DFT results

transition-state theory on optB88-vdW//r²SCAN+rVV10 predicts that the reaction [C2H2O2]H* + RuO4 → [C2H2O2]ORuO2(OH)* at a full inhibitor layer of acetic acid (bound by AcOH + OH* → C2H3O2* + H2O; 0.7 per nm²) on methylated a-SiO$_2$ representing SiOCH, with surface densities of 2.8 nm⁻² for Si-CH$_3$ and 1.4 nm⁻² for OH (in-plane cell area 1.45 nm², pressure of the gas 10 Pa) (remark: not checked against measurements; one patch of a glass that a learned potential made; the product can fall back, so it assumes a further step that takes 1 s; the slab may have a lower form; with estimated vibrations) has a log10 of the site-normalised net rate (s⁻¹) at 150 °C, parallel reactions not considered of -8.8, a log10 of the site-normalised net rate (s⁻¹) at 250 °C, parallel reactions not considered of -7.4 and a log10 of the site-normalised net rate (s⁻¹) at 350 °C, parallel reactions not considered of -8.0. transition-state theory on optB88-vdW//r²SCAN+rVV10 predicts that the reaction Ru(tmm)(CO)3 → Ru(tmm)(CO)2* + CO (Ru(tmm)(CO)3 = tricarbonyl(trimethylenemethane)ruthenium) at a full inhibitor layer of 1,2,4-triazole (bound by triazole + NH2* → C2H2N3* + NH3; 3.4 per nm²), less one molecule per cell, on amorphous Si$_3$N$_4$ with 4.3×10¹⁴ cm⁻² NH$_2$ and 4.3×10¹⁴ cm⁻² NH (in-plane cell area 1.16 nm², pressure of the gas 10 Pa) (remark: not checked against measurements; its edge-sharing tetrahedra may be unusually reactive; one patch of a glass that a learned potential made; the slab has a lower form; with estimated vibrations) has a log10 of the site-normalised net rate (s⁻¹) at 150 °C, parallel reactions not considered of -12.2, a log10 of the site-normalised net rate (s⁻¹) at 250 °C, parallel reactions not considered of -9.9 and a log10 of the site-normalised net rate (s⁻¹) at 350 °C, parallel reactions not considered of -8.4. transition-state theory on ωB97M-V//r²SCAN+rVV10 gives the reaction Mo(CO)6 → Mo(CO)5* + CO at a full inhibitor layer of pivalic acid (bound by tBuCOOH + OH* → C5H9O2* + H2O; 3.6 per nm²), less one molecule per cell, on amorphous Al$_2$O$_3$ with 7.2×10¹⁴ OH/cm² (in-plane cell area 1.11 nm², pressure of the gas 10 Pa) (remark: not checked against measurements; one patch of a glass that a learned potential made; the slab has a lower form; with estimated vibrations) a log10 of the site-normalised net rate (s⁻¹) at 150 °C, parallel reactions not considered of -14.9, a log10 of the site-normalised net rate (s⁻¹) at 250 °C, parallel reactions not considered of -12.1 and a log10 of the site-normalised net rate (s⁻¹) at 350 °C, parallel reactions not considered of -10.2. transition-state theory on r²SCAN+rVV10 predicts that the reaction Mo(NMe2)4 → C8H23MoN4* + H* (by C-H scission; Mo(NMe2)4 = tetrakis(dimethylamido)molybdenum) on clean ruthenium (0001) surface (in-plane cell area 1.01 nm², pressure of the gas 10 Pa) (remark: this method missed its lab check on sticking probabilities; crowded by its periodic images) has a log10 of the site-normalised net rate (s⁻¹) at 150 °C, parallel reactions not considered of 4.2, a log10 of the site-normalised net rate (s⁻¹) at 250 °C, parallel reactions not considered of 4.1, a log10 of the site-normalised net rate (s⁻¹) at 350 °C, parallel reactions not considered of 4.1 and a log10 of the site-normalised net rate (s⁻¹) at 450 °C, parallel reactions not considered of 4.1.